With r²SCAN, we obtain for N3S4Cl (Cmcm) a net magnetic moment μ of 0.00 μB/atom. With DD-r2SCANH with spin-orbit coupling, we obtain for Cu3PS4 (Pmn21) a computed band gap of 2.16 eV. With PBE, we obtain for GdHg (Pm3̄m) a ρ of 11.11 g/cc, an E_compound − E_competing phases of -170 meV per atom, an atomization energy per atom of 2.45 eV atom⁻¹ and a DOS at the Fermi level of 1.52 per eV per atom. Calculations on Ti₂RuAl (Fm3̄m) with r²SCAN yield a ΔHf of -0.48 eV atom⁻¹. With r²SCAN, we obtain for NaTl₂GaF₆ (Fm3̄m) a ΔHf of -2.62 eV atom⁻¹. Calculations on lithium calcium germanate (Pmn2₁) with r²SCAN yield a computed band gap of 4.90 eV. With r²SCAN, we obtain for potassium trichloride (C2/m) an atomic volume of 34.0 A^3/atom. Calculations on K₂NaAgF₆ (Fm3̄m) with HSE06 yield an atomic volume of 15.7 A^3/atom. Calculations on Ti4Ni3 (P6/mmm) with r²SCAN yield a ρ of 6.43 g/cc, an E_compound − E_competing phases of 30 meV per atom, an atomization energy per atom of 4.99 eV atom⁻¹ and a DOS at the Fermi level of 0.90 per eV per atom. With r²SCAN, we obtain for Y₃Sc₂Al₅B₂₀ (C2/m) a ΔHf of -0.53 eV atom⁻¹. With r²SCAN, we obtain for La₃Ce₄Th₄ (I4/mmm) a maximum on-site magnetic moment of 1.07 μB, a μ0M of 0.00 T, an absolute value of the spin polarization at EF of 0.0 % and a magnetic energy difference ΔE = E_other − EFM (lowest-energy other order) of -19 meV per magnetic atom. Calculations on Ni₉Ga (P4/m) with PBE yield a ρ of 8.92 g/cc, an E_compound − E_competing phases of 14 meV per atom, an atomization energy per atom of 4.64 eV atom⁻¹ and a DOS at the Fermi level of 1.60 per eV per atom.